Simulation summary

crystal & space group & case & theory & remark & transition level above valence band (0/-1) [eV] & transition level below conduction band (0/-1) [eV] \\
\hline
Sr(SCN)2 (strontium thiocyanate) & C2/c & lithium substituting for strontium & r2SCAN with HSE06 band edges & further charges may be stable & 1.32 & 3.69 \\